Computed values

According to PBE+D3(BJ), orthorhombic SnWS4 (Pmma) has a unit-cell edge length a of 11.15 Å, a b lattice parameter of 3.351 Å, a unit-cell edge length c of 6.428 Å, a calculated density of 5.958 g/cc, a ⟨dNN⟩ of 2.442 Å and a minimum distance from S to its nearest neighbors of 2.362 Å.
According to PBE+D3(BJ), trigonal Re4Se5Te3 (P3m1) has a calculated density of 10.06 g/cc, a ⟨dNN⟩ of 2.565 Å, a unit-cell edge length a of 3.332 Å, a unit-cell edge length c of 26.13 Å and an avg. NN distance at the Re site (6 neighbors) of 2.598 Å.
At the DFT-PBEsol level, a sheet of BiSbSe2Te shows a valence band maximum below the vacuum level of 5.59 eV.
According to HSE06@PBE, trigonal ZnCdMg2O4 (P3m1) (+2% biaxial strain parallel to (11-20)) has a calculated direct gap Eg,dir of 2.322 eV.